{"formula": "reaction cyclo[C(C)CCHC(CC)CHCH]* → CCHC(CC)CHCHCC* on Ru(0001) precovered with 9.8 O per nm²", "case": "lateral cell area: 1.02 nm²", "xc": "optB88-vdW//rev-vdW-DF2", "remark": "not checked against measurements; the layer rearranges into a higher form than its reference, and a lower one may exist; an adsorbed state may be short-lived", "ΔE of reaction with adsorbates at infinite separation [eV]": 0.39}
{"formula": "GaAs(110), with one OH on each top Ga and one H on each top As", "case": "band of the As-H stretch of AsH bonded to three Ga (6 modes per cell), 1.4 nm² cell", "xc": "r²SCAN+rVV10", "average interatomic distance in the bonds that stretch [Å]": 1.507, "axial component of the bond's Cartesian interatomic force constant [eV/Å²]": 17.5}
{"formula": "loss of one H atom from adsorbed CH2OH to the surface, forming HCHO* and H*, on Si-terminated CoSi2(111)", "xc": "rev-vdW-DF2", "remark": "not checked against measurements", "ΔE of reaction with adsorbates at infinite separation [eV]": -0.39}
{"formula": "amorphous indium-gallium oxide (1:2 In:Ga)", "case": "O atom (bonded to 1 In and 2 Ga; 3.34 Å from the defect) at interstitial H (charge +1; as a hydroxyl; nearest metals Ga at 2.4 Å, Ga at 2.5 Å, In at 2.6 Å, In at 2.9 Å and In at 3.1 Å)", "xc": "r²SCAN", "remark": "such values missed their lab check; a learned potential made the glass", "C_Q (e²qQ/h) of ¹⁷O [MHz]": 4.93, "EFG asymmetry parameter η": 0.40}
{"formula": "alpha-quartz SiO2", "sg": "P3_221", "case": "boron substituting for silicon neighboring arsenic substituting for silicon, charge -1, spin 1/2, about C1 symmetry, nucleus: O with 1 Si at 1.60 Å and 1 As at 1.89 Å, 1.89 Å from the atom with the most spin", "xc": "PBEsol on HSE06 geometries", "remark": "this charge is never the stable one", "Fermi contact hyperfine coupling a_iso of ¹⁷O [MHz]": -138, "oxygen-17 anisotropic hyperfine constant b, defined by A∥ = a + 2b [MHz]": -34.1, "¹⁷O quadrupole coupling constant [MHz]": -5.37, "integrated spin magnetization in the atom's Voronoi volume [electrons]": 0.213}
{"formula": "pyrrole adsorbed on bare TiN(100)", "case": "molecular adsorbate, areal density 0.86 nm⁻²", "xc": "vdW-DF2", "remark": "the same calculation in r2SCAN+rVV10 missed its lab check", "binding energy to the surface (negative if bound) [eV]": -0.53}
{"formula": "ZnInGaO4", "sg": "R3m", "case": "interstitial Fe, ordered model, charge +3, 5 unpaired electrons, no free-carrier scattering, 1e20 defects/cm³", "xc": "HSE06 (partly with r²SCAN force constants) + T-matrix and Boltzmann transport", "remark": "the same calculation in r2SCAN missed its lab check on dopants that give free carriers; the defect's scattering is probably a little low; leaves out scattering by the defect's spin or reorientation; the real, disordered material conducts heat much less well", "mean inverse phonon lifetime at 0.5 THz from defect-induced force-constant changes alone [ns⁻¹]": 0.061, "mean inverse phonon lifetime at 1 THz from defect-induced force-constant changes alone [ns⁻¹]": 1.1, "mean inverse phonon lifetime at 1.5 THz from defect-induced force-constant changes alone [ns⁻¹]": 8.6, "mean inverse phonon lifetime at 2 THz from defect-induced force-constant changes alone [ns⁻¹]": 160, "mean inverse phonon lifetime at 3 THz from defect-induced force-constant changes alone [ns⁻¹]": 130, "mean inverse phonon lifetime at 4 THz from defect-induced force-constant changes alone [ns⁻¹]": 170}
{"formula": "the aqueous equilibrium [TiF(OH)(H2O)4]²⁺ + HF ⇌ [TiF2(H2O)4]²⁺ + H2O", "xc": "r²SCAN-D4/SMD//B3LYP-D4 with 12 explicit outer waters", "remark": "not checked against measurements, and ωB97M-V/SMD's mean absolute error on binding constants is 1.8 log units; a structure keeps a stray imaginary mode", "log10 equilibrium constant (25 °C)": 0.7}
{"formula": "Ge(GeH3)(OH)2-GeH3 + HCl reaction in water (Ge-Ge cleavage, Ge cluster model)", "case": "3 more waters included explicitly, 1 mol dm⁻³ etchant with its components already associated, proceeds directly with no adduct", "xc": "ωB97M-V/SMD//B3LYP-D4", "remark": "this method missed its lab check", "E_elec(RC) rel. to isolated reactants [kJ/mol]": -55.9, "electronic energy of the first transition state relative to the separated reactants (Ge-Cl forms and Ge-Ge breaks) [kJ/mol]": 65.0, "electronic energy of the intermediate (bond cleaved, new group on the center) relative to the separated reactants [kJ/mol]": 67.5, "electronic energy of TS2 (2 H transfers) relative to the separated reactants [kJ/mol]": 83.9, "relative electronic energy of the product complex (separated reactants set to zero) [kJ/mol]": -53.9}
{"formula": "MeOH adsorbed on a free monolayer of MoS2", "case": "molecular adsorbate, areal density 0.72 nm⁻²", "xc": "r²SCAN+rVV10", "net QTAIM charge of the adsorbate [e]": 0.00, "ΔE_vac on adsorption [eV]": -0.19}
{"formula": "Ta adatom on free-standing 1H-MoTe2 monolayer with a Mo monovacancy", "xc": "r²SCAN+rVV10", "remark": "not checked against measurements; a trap on the path costs more to leave; leaving the opening costs more", "barrier to cross the sheet from its landing position [eV]": 0.11}
{"formula": "4H-SiC", "case": "fluorine in an interstitial position, polytype 4H, defect charge -1, excl. free-carrier scattering, directional avg.", "xc": "HSE06 (partly with r²SCAN force constants) + T-matrix and Boltzmann transport", "remark": "the same calculation in r2SCAN missed its lab check on dopants that give free carriers; the defect's scattering is probably a little low; from a small supercell, whose images affect the defect strongly", "defect concentration at which κ_latt(300 K) is 10% below its defect-free value [per cm³]": 1.8e+19, "defect concentration at which κ_latt(300 K) is 50% below its defect-free value [per cm³]": 2.8e+20}
{"formula": "Lu5Ge3 (lutetium germanide)", "sg": "P6_3/mcm", "case": "DFT-r2SCAN optimised crystal structure", "xc": "LAK + Boltzmann transport with a constant mean free path", "remark": "the same calculation in r2SCAN missed its lab check", "ordinary R_H at 295 K (H ∥ a, low-field limit, negative if electron-like) [×10⁻¹⁰ m³/C]": -6.59, "low-field ordinary R_H (295 K, H ∥ c) [×10⁻¹⁰ m³/C]": -21.5, "295 K ordinary Hall coeff. (low field, avg. over directions, − for electrons, + for holes) [×10⁻¹⁰ m³/C]": -11.6}
{"formula": "SiClCH3 adsorbed on the Si-terminated Mo3Si(110) surface", "xc": "optB88-vdW//rev-vdW-DF2", "remark": "the same calculation in rev-vdW-DF2 missed its lab check", "formation energy w.r.t. CH4(g) + SiH4(g) + HCl(g) + H2(g) [eV]": -1.57}
{"formula": "amorphous indium-zinc oxide (1:1 In:Zn)", "case": "metal with a share of the trapped electrons at interstitial H (charge -1; with two electrons trapped on metals)", "xc": "LAK ΔSCF on r²SCAN geometries", "remark": "not checked against measurements; a learned potential made the glass; some sites may ionize in a larger cell; most sites include a lasting rearrangement of the glass; most sites are probably less stable than at charge +1", "1σ of the Zn 2p CLS (N = 6 sites with Zn as that atom) [eV]": 0.24}
{"formula": "amorphous indium-gallium oxide (1:5 In:Ga)", "case": "O atom (bonded to 3 Ga; 2.70 Å from the defect) at interstitial H (charge -1; as H on metal; nearest metals Ga at 1.5 Å, Ga at 2.5 Å, In at 2.5 Å, Ga at 3.0 Å and Ga at 3.2 Å)", "xc": "r²SCAN", "remark": "such values missed their lab check; a learned potential made the glass; usually not the lowest form at this charge; includes a lasting rearrangement of the glass", "C_Q (e²qQ/h) of ¹⁷O [MHz]": 4.09, "EFG asymmetry parameter η": 0.67}
{"formula": "diamond cubic Si", "sg": "Fd-3m", "case": "N on Si's site next to S on Si's site, charge 0, C3v symmetry, local vibrational mode: the only one, 2-fold degenerate", "xc": "r²SCAN", "harmonic wavenumber ν̃ [cm^-1]": 673, "harmonic mode frequency ω (64-site supercell, Brillouin zone sampled at one point) [cm^-1]": 667, "ν̃_harm (¹⁴N → ¹⁵N at the defect's N) [cm^-1]": 656}
{"formula": "pseudomorphic Ti overlayer on Mo(110)", "xc": "GGA-PBEsol", "remark": "the same calculation in r2SCAN+rVV10 missed its lab check on wetting", "energy cost per film atom of growing monolayer 1 from strain-free bulk metal (negative when wetting is favoured) [eV]": -0.55, "energy per atom to add ML 2, referenced to strain-free bulk metal [eV]": 0.08, "excess surface energy of the monolayer-covered substrate over the bare substrate, bulk-metal reference [J m⁻²]": -1.27, "cohesive energy per atom of the first monolayer on the substrate, including film–substrate bonding, vs. free atoms (positive = bound) [eV]": 6.37, "subsurface burial energy of the first monolayer, per atom (negative if burial is favored) [eV]": 0.19}
{"formula": "(10-10) face of β-Si3N4 with 4.5 × 10¹⁴ NH2/cm² and 4.5 × 10¹⁴ NH/cm²", "case": "recoil ejection of NH2 from the surface, NH2 recoiling as a unit along the outward normal, bound to the surface by 1 N–Si bond, its N initially 0.52 Å below the uppermost atom, 1.32 nm² supercell at 0 K", "xc": "HSE06 on r²SCAN geometries", "remark": "not checked against measurements", "ΔE for removal of neutral NH2 to infinity (all atoms frozen) [eV]": 4.74}
{"formula": "surface step SiI3OC(CH3)(CHC(CH3)(O))* → acac* + SiI3* on the Co/Si-terminated CoSi(100) surface", "case": "acac: acetylacetonate", "xc": "optB88-vdW//rev-vdW-DF2", "remark": "the same calculation in rev-vdW-DF2 missed its lab check; a lower, chelated state may have been missed; only an estimate, as no saddle converged; further bonds break past the saddle", "reaction barrier measured from the adsorbed reactant [eV]": 0.60}
{"formula": "BC adsorbed on Mo(321)", "xc": "rev-vdW-DF2", "net atoms-in-molecules (AIM) charge of the adsorbate [e]": -1.38, "ΔWF on adsorption, 1.11 nm² per adsorbate [eV]": 0.19, "largest harmonic frequency of the adsorbed species [cm^-1]": 1112}
{"formula": "clean W(110)", "case": "reaction [S]* + HfCl4 → Cl* + [S]HfCl3* at a full inhibitor layer of butanethiol (bound by BuSH → C4H9* + S* + ½ H2; 2.7 per nm²), slab cell with a surface area of 1.48 nm²", "xc": "rev-vdW-DF2//r²SCAN+rVV10", "remark": "not checked against measurements; an unconfirmed saddle; the top may be a constrained point on the way into the layer", "transition-state energy relative to the separated reactants [eV]": -0.19, "surface reaction barrier starting from the adsorbed state [eV]": 0.33}
{"formula": "gas-phase dissociative electron attachment e⁻ + BHMeCl → BHMe⁻ + Cl", "xc": "ωB97M-V//ωB97X-D3(BJ)", "remark": "not checked against measurements", "thermochemical threshold at 0 K [eV]": 5.38}
{"formula": "W2N (tungsten nitride)", "sg": "I4_1/amd", "case": "randomly placed O atoms on N sites, c = 12.0/100 per lattice site, or 36% relative to N sites only, static ions, directional average", "xc": "PBEsol + Kubo-Greenwood", "remark": "not checked against measurements", "residual electrical resistivity [μΩ·cm]": 41.2, "ratio of residual resistivity ρ_0 to defect content [μΩ cm per % of sites]": 3.4}